DFT results

At the HSE06 level, Cu3 In1 S2 in C2/m, No. 12 shows a lowest optical phonon at the zone centre (negative if imaginary) of -32.98 cm⁻¹.